Computed values

tetragonal HfLa3Pd12 (P4/mmm, #123) by r²SCAN → 5d orbital population per La atom (occupied states) 2.2, barycentre of the filled part of the La 5d band referenced to the Fermi energy -3.03 eV, 4f orbital population per La atom (occupied states) 0.3, barycentre of the filled part of the La 4f band referenced to the Fermi energy -2.57 eV, 5d orbital population per Hf atom (occupied states) 2.7, barycentre of the filled part of the Hf 5d band referenced to the Fermi energy -3.35 eV
monoclinic Au4Ga2Na (P21/c, #14) by r²SCAN → Au 5d partial density of states at the Fermi level per eV per Au atom 0.063, Ga 4s partial density of states at the Fermi level per eV per Ga atom 0.081, Ga 4p partial density of states at the Fermi level per eV per Ga atom 0.30